DFT results

r2SCAN predicts that orthorhombic CuRh5Y6 (010) [Cmmm] (slab thickness = 7.2 Å) (remark: doubtful) has a density of electronic states g(E) within roughly 0.2 eV on either side of the Fermi level of 0.612 states/eV per atom.